Simulation summary

rhombohedral Ir (R-3m, No. 166) by GFN1-xTB (tight binding) -> ΔE vs. FCC 32.43 meV per atom
2H-Au, started as hcp by rSCAN (remark: doubtful) -> ΔE vs. FCC 2.83 meV per atom
hcp Pb, started as hcp by RPA@r2SCAN (remark: doubtful: it includes the strain energy of another functional's geometry) -> ΔE vs. FCC 25.23 meV per atom